Simulation summary

1T-VSe$_{2}$ was studied in r2SCAN+rVV10, where its CIELAB lightness equals 72, its CIE 1976 a* coordinate equals 0.00, its CIELAB b* equals 14 and its C*$_{ab}$ equals 14.
Zn$_{2}$Cu$_{2}$PtNi$_{2}$ (space group C2/m, monoclinic) was studied in r2SCAN meta-GGA, where its CIELAB lightness equals 83, its CIE 1976 a* coordinate equals 0.00, its CIELAB b* equals 3 and its C*$_{ab}$ equals 3.
Within r2SCAN meta-GGA, SrRh4B (space group P6/mmm) is found to have a CIELAB lightness of 83, a CIE 1976 a* coordinate of -1, a CIELAB b* of 2 and a C*$_{ab}$ of 2.
AlMg$_{2}$Y (space group F$\bar{4}$3m, cubic) was studied in r2SCAN meta-GGA, where its CIELAB lightness equals 81, its CIE 1976 a* coordinate equals 1, its CIELAB b* equals -5 and its C*$_{ab}$ equals 5.
In$_{21}$Pd$_{10}$Sm$_{4}$ (space group C2/m, monoclinic) was studied in r2SCAN meta-GGA, where its CIELAB lightness equals 82, its CIE 1976 a* coordinate equals -1, its CIELAB b* equals 1 and its C*$_{ab}$ equals 1.
ZnAgCaSr (space group Amm2, orthorhombic) was studied in r2SCAN meta-GGA, where its CIELAB lightness equals 86, its CIE 1976 a* coordinate equals -1, its CIELAB b* equals 7 and its C*$_{ab}$ equals 7.
Within r2SCAN meta-GGA, Ti$_{5}$C$_{4}$N (space group R$\bar{3}$m, rhombohedral) is found to have a CIELAB lightness of 74, a CIE 1976 a* coordinate of -1, a CIELAB b* of 2 and a C*$_{ab}$ of 2.
PdSr$_{2}$Si$_{3}$ (space group Fmmm, orthorhombic) was studied in r2SCAN meta-GGA, where its CIELAB lightness equals 66, its CIE 1976 a* coordinate equals 4, its CIELAB b* equals 1 and its C*$_{ab}$ equals 4.
Within r2SCAN meta-GGA, BaRhZnIn (space group R3m) is found to have a CIELAB lightness of 82, a CIE 1976 a* coordinate of 2, a CIELAB b* of 5 and a C*$_{ab}$ of 6.
CoZr$_{4}$P (space group P4/mcc, tetragonal) was studied in r2SCAN meta-GGA, where its CIELAB lightness equals 79, its CIE 1976 a* coordinate equals 0.00, its CIELAB b* equals 3 and its C*$_{ab}$ equals 3.
Within r2SCAN meta-GGA, Y5TiN6 (space group C2/m) is found to have a CIELAB lightness of 58, a CIE 1976 a* coordinate of -8, a CIELAB b* of -4 and a C*$_{ab}$ of 9.
Sc8P3Te4Se (space group R-3m) was studied in r2SCAN meta-GGA, where its CIELAB lightness equals 63, its CIE 1976 a* coordinate equals 3, its CIELAB b* equals 3 and its C*$_{ab}$ equals 4.
Within r2SCAN meta-GGA, Ir$_{6}$LaGe$_{3}$Si (space group P$\bar{6}$m2, hexagonal) is found to have a CIELAB lightness of 75, a CIE 1976 a* coordinate of 0.00, a CIELAB b* of 1 and a C*$_{ab}$ of 1.
Sc$_{4}$CSe$_{2}$S (space group P2/m, monoclinic) was studied in r2SCAN meta-GGA, where its CIELAB lightness equals 60, its CIE 1976 a* coordinate equals -4, its CIELAB b* equals -2 and its C*$_{ab}$ equals 4.
Pt$_{5}$VP (space group P4/mmm, tetragonal) was studied in r2SCAN meta-GGA, where its CIELAB lightness equals 80, its CIE 1976 a* coordinate equals 1, its CIELAB b* equals -3 and its C*$_{ab}$ equals 3.
LiPb2SbS4 (space group Imma) was studied in r2SCAN meta-GGA, where its CIELAB lightness equals 75, its CIE 1976 a* coordinate equals -3, its CIELAB b* equals 2 and its C*$_{ab}$ equals 4.